Q: What does r2SCAN meta-GGA give for aluminum-doped ZnTe (F-43m) with a dopant concentration of 2.8×10²⁰ atoms/cm³ (1.56% of the zinc replaced) (periodically repeated neutral impurity, at the pure host's r2SCAN+rVV10 lattice constants, SOC not included) (remark: not checked against measurements)?
A: The E_F relative to the CB edge (undoped host, rigid bands, equal number of added electrons) is 0.485 eV and the density of states at E_F with the host bands unperturbed and E_F shifted to give the same electron concentration is 2.6e+21 per eV per cm³.

Q: What does r2SCAN meta-GGA give for Br-doped cubic ZnS (F-43m) with 6.25% of the S sites substituted (1.6×10²¹ cm⁻³) (periodic dopants in charge state q = 0, undoped lattice parameters from r2SCAN, w/o SOC) (remark: not checked against measurements; the sampled k-points may miss some valleys)?
A: The Fermi energy above the conduction band edge for jellium doping of the pure host to the same electron density is 1.183 eV.

Q: What does TASK on r2SCAN geometries give for Zn2SnO4 (P4122) with Sb at 1.5×10²¹ cm⁻³ on 6.25% of Zn sites (ordered array of neutral impurities, 4 nearest-neighbor O, pure host's r2SCAN lattice, local symmetry 2, spin-orbit coupling neglected) (remark: not checked against measurements; the Fermi level is uncertain)?
A: The electron Fermi energy referenced to the conduction band edge is 0.876 eV.

Task: estimate the r2SCAN meta-GGA result for GaAlAs2 in the P-4m2 structure with 12.5% Si occupancy of the Al sublattice (1.4×10²¹ cm⁻³) (ordered alloy, periodically repeated neutral dopants, lattice constants fixed at the undoped r2SCAN values, no SOC) (remark: not checked against measurements; the sampled k-points may miss some valleys).
Answer: Fermi energy above the conduction band edge for jellium doping of the pure host to the same electron density 0.548 eV

Task: estimate the TASK on r2SCAN geometries result for Se-doped cubic BN (F-43m) with 1.56% of the N sites substituted (1.3×10²¹ cm⁻³) (periodic dopants in charge state q = 0, undoped lattice parameters from r2SCAN, w/o SOC) (remark: not checked against measurements).
Answer: E_F relative to the CB edge (undoped host, rigid bands, equal number of added electrons) 0.508 eV and density of states at E_F with the host bands unperturbed and E_F shifted to give the same electron concentration 4.1e+21 per eV per cm³

Task: estimate the r2SCAN meta-GGA result for Ge-doped BAs (F-43m, 6.25% of B sites substituted, 2.3×10²¹ cm⁻³) (periodic dopants in charge state q = 0, undoped lattice parameters from r2SCAN, w/o SOC) (remark: not checked against measurements).
Answer: Fermi energy above the conduction band edge for jellium doping of the pure host to the same electron density 0.442 eV

Task: estimate the r2SCAN meta-GGA result for F-doped In2O3 (Ia-3, 4.8×10²⁰ cm⁻³, 1.04% of O sites substituted) (periodic dopants in charge state q = 0, undoped lattice parameters from r2SCAN, w/o SOC) (remark: not checked against measurements).
Answer: Fermi energy above the conduction band edge for jellium doping of the pure host to the same electron density 0.846 eV

Task: estimate the TASK on r2SCAN geometries result for SnO2 (P42/mnm) at a substitutional As doping level of 5.7×10²⁰/cm³ (2.08% of Sn positions) (periodic dopants in charge state q = 0, undoped lattice parameters from r2SCAN, w/o SOC) (remark: not checked against measurements).
Answer: E_F relative to the CB edge (undoped host, rigid bands, equal number of added electrons) 0.827 eV and density of states at E_F with the host bands unperturbed and E_F shifted to give the same electron concentration 1.2e+21 per eV per cm³

Q: What does TASK on r2SCAN geometries give for InN (P63mc) with Se on 2.78% of the N sites (8.9×10²⁰ cm⁻³) (periodic array of neutral dopants, at the undoped r2SCAN lattice, no spin-orbit coupling) (remark: not checked against measurements)?
A: The Fermi energy above the conduction band edge for jellium doping of the pure host to the same electron density is 1.546 eV.

Q: What does TASK on r2SCAN geometries give for the P6₃mc phase of ZnO with 1.39% of its zinc atoms replaced by molybdenum (5.9×10²⁰ cm⁻³) (neutral impurities periodically arranged on sites of 3m symmetry, undoped crystal's r2SCAN cell dimensions, no spin-orbit interaction) (remark: not checked against measurements; the Fermi level is uncertain)?
A: The electron Fermi energy referenced to the conduction band edge is 1.127 eV.

Q: What does TASK on r2SCAN geometries give for Ga-doped wurtzite CdS (P6₃mc) with Ga on 1.39% of the Cd sites (2.8×10²⁰ cm⁻³) (periodically repeated neutral impurity, at the pure host's r2SCAN+rVV10 lattice constants, SOC not included) (remark: not checked against measurements)?
A: The Fermi energy above the conduction band edge for jellium doping of the pure host to the same electron density is 0.574 eV.

Task: estimate the TASK on r2SCAN geometries result for selenium-doped GaSb (F-43m) with a dopant concentration of 5.5×10²⁰ atoms/cm³ (3.12% of the antimony replaced) (periodically repeated neutral impurity, at the pure host's r2SCAN+rVV10 lattice constants, SOC not included) (remark: not checked against measurements; the Fermi level is uncertain; the sampled k-points may miss some valleys).
Answer: electron Fermi energy referenced to the conduction band edge 0.473 eV

Q: What does r2SCAN meta-GGA give for anatase TiO2 (I41/amd) with W at 3.12% of the Ti positions and a dopant density of 9.1 × 10²⁰ /cm³ (periodic dopants in charge state q = 0, undoped lattice parameters from r2SCAN, w/o SOC) (remark: not checked against measurements)?
A: The E_F relative to the CB edge (undoped host, rigid bands, equal number of added electrons) is 0.449 eV and the density of states at E_F with the host bands unperturbed and E_F shifted to give the same electron concentration is 8.6e+21 per eV per cm³.

Task: estimate the r2SCAN meta-GGA result for InGaZnO4 (R3m) with H on 1% of the O sites (4.9×10²⁰ cm⁻³) (crystal with Ga and Zn in separate layers, periodic array of neutral dopants, site beside 1 Ga and 3 Zn, at the undoped r2SCAN lattice, no spin-orbit coupling) (remark: not checked against measurements).
Answer: Fermi energy above the conduction band edge for jellium doping of the pure host to the same electron density 0.789 eV

Task: estimate the HSE06 on r2SCAN geometries result for Ge-doped cubic BN (F-43m) with 1.56% of the B sites substituted (1.3×10²¹ cm⁻³) (periodic dopants in charge state q = 0, undoped lattice parameters from r2SCAN, w/o SOC) (remark: not checked against measurements).
Answer: E_F relative to the CB edge (undoped host, rigid bands, equal number of added electrons) 0.494 eV and density of states at E_F with the host bands unperturbed and E_F shifted to give the same electron concentration 4.2e+21 per eV per cm³

Q: What does LAK on r2SCAN geometries give for GaSb (F-43m) with Ge on 6.25% of the Ga sites (1.1×10²¹ cm⁻³) (periodic array of neutral dopants, at the undoped r2SCAN+rVV10 lattice, no spin-orbit coupling) (remark: not checked against measurements; the sampled k-points may miss some valleys)?
A: The Fermi energy above the conduction band edge for jellium doping of the pure host to the same electron density is 0.566 eV.

Q: What does TASK on r2SCAN geometries give for CdTe (F-43m) with Cl on 1.56% of the Te sites (2.3×10²⁰ cm⁻³) (periodic array of neutral dopants, at the undoped r2SCAN+rVV10 lattice, no spin-orbit coupling) (remark: not checked against measurements)?
A: The electron Fermi energy referenced to the conduction band edge is 0.624 eV.

Q: What does TASK on r2SCAN geometries give for Ge-doped cubic BN (F-43m) with 3.12% of the B sites substituted (2.7×10²¹ cm⁻³) (periodic dopants in charge state q = 0, undoped lattice parameters from r2SCAN, w/o SOC) (remark: not checked against measurements)?
A: The electron Fermi energy referenced to the conduction band edge is 0.781 eV.

Q: What does r2SCAN meta-GGA give for AlP (F-43m) with Si on 3.12% of the Al sites (7.6×10²⁰ cm⁻³) (periodic array of neutral dopants, at the undoped r2SCAN lattice, no spin-orbit coupling) (remark: not checked against measurements)?
A: The electron Fermi energy referenced to the conduction band edge is 0.324 eV.

Task: estimate the LAK on r2SCAN geometries result for AlP (F-43m) with Si on 6.25% of the Al sites (1.5×10²¹ cm⁻³) (periodic array of neutral dopants, at the undoped r2SCAN lattice, no spin-orbit coupling) (remark: not checked against measurements).
Answer: Fermi energy above the conduction band edge for jellium doping of the pure host to the same electron density 0.479 eV

Task: estimate the LAK on r2SCAN geometries result for Y-doped cubic SrTiO3 (Pm-3m) with 6.25% of the Sr sites substituted (1.0×10²¹ cm⁻³) (periodic dopants in charge state q = 0, undoped lattice parameters from r2SCAN, w/o SOC) (remark: not checked against measurements; forms that distort the whole host were lower).
Answer: electron Fermi energy referenced to the conduction band edge 0.150 eV

Task: estimate the TASK on r2SCAN geometries result for cubic SrTiO3 (Pm-3m) containing 6.2×10²⁰ cm⁻³ substitutional F on O sites (1.23% site fraction) (periodic dopants in charge state q = 0, undoped lattice parameters from r2SCAN, w/o SOC) (remark: not checked against measurements; forms that distort the whole host were lower).
Answer: electron Fermi energy referenced to the conduction band edge 0.101 eV

Q: What does HSE06 on r2SCAN geometries give for InGaZnO4:Te (R3m, 11.1% substitution on the In site, [Te] = 1.4×10²¹ cm⁻³) (periodically doped crystal, Ga and Zn segregated by layer, neutral dopants in a C_s configuration, cell held at the pristine r2SCAN size and shape, no spin-orbit interaction) (remark: not checked against measurements; another form is close in energy, and other methods may prefer it)?
A: The electron Fermi energy referenced to the conduction band edge is 1.095 eV.

Q: What does HSE06 on r2SCAN geometries give for orthorhombic Pmc2₁ MgZnO2 with Ga at 1.3×10²¹ cm⁻³ on 6.25% of Zn sites (ordered alloy, periodically repeated neutral dopants, lattice constants fixed at the undoped r2SCAN values, no SOC) (remark: not checked against measurements)?
A: The E_F relative to the CB edge (undoped host, rigid bands, equal number of added electrons) is 1.103 eV and the density of states at E_F with the host bands unperturbed and E_F shifted to give the same electron concentration is 2.2e+21 per eV per cm³.